Computed values

Na2 O25 Ti12 [#1] by DFT-HSE06 => clamped-ion dielectric permittivity ε(∞) 4.45, wavenumber of the lowest optical phonon at the Γ point 43 1/cm, highest phonon frequency at Γ with the non-analytical term correction 1031 1/cm
Na2 O2 Zn1 [#14] by DFT-HSE06 => theoretical bandgap 3.1 eV
Cd1 Mg2 O3 [#164] by r2SCAN+rVV10 => phonon thermal conductivity κ<sub>ph</sub> in the direction where it is highest, from the Boltzmann equation with r2SCAN at 300 K 12.65 W/m-K
MgNbAg [P4/nmm] by DFT-r2SCAN => magnetic moment 0.0 Bohr magnetons per atom
Na3CuO2 [P42/mnm], (110) surface by DFT-r2SCAN => IP 3.1 eV
Ca1 Cr1 La1 Mo1 O6(11-3) surface [#7] by DFT-r2SCAN => surface energy σ 1.4 J/m²
Dy3Pt5Ga6 [Pmmn] by r2SCAN+DMFT at 600 K with a fixed double counting => sensitivity of the electrical resistivity to a factor-of-ten decrease in the assumed scattering rate 87 %
Au6 Bi2 Ca1 [#156] by DFT-r2SCAN => magnetic moment 0.0 Bohr magnetons per atom